DFT results

Ir(111)-(2×2)-O (θ = 1/4, fcc sites), surface Ir atom (bonded to 9 Ir, and to 2 C of the adsorbate; 1.1 Å below the adsorbate-free surface's top heavy atom; one of 2 alike) beside intact adsorbed aniline, coverage 0.98 per nm²
functional: r²SCAN on r²SCAN+rVV10 geometries
remark: a bond of the surface opens
atoms-in-molecules (AIM) charge on Ir in the ground state: 0.06 e
Bader charge on core-ionised Ir, counting the hole's positive charge: -0.10 e